First-principles data

reaction TiI4* + Al* → TiI3* + AlI* on Al-terminated γ-TiAl(110) precovered with 17.5 Al per nm², surface cell area 1.37 nm² | harmonic transition-state theory on r²SCAN+rVV10//rev-vdW-DF2 (remark: the same calculation in rev-vdW-DF2 missed its lab check on clean surfaces' barriers; the energy of spin polarization is rev-vdW-DF2's; an adsorbed state may be short-lived; it may split as it lands; the slab's lower magnetic state isn't used; may be too fast, as any rise to the separated fragments isn't counted) | log10 of the forward rate constant in s⁻¹ at 200 °C, per site at unit coverages 10.2 | log10 of the forward rate constant in s⁻¹ at 300 °C, per site at unit coverages 10.6 | log10 of the forward rate constant in s⁻¹ at 400 °C, per site at unit coverages 10.9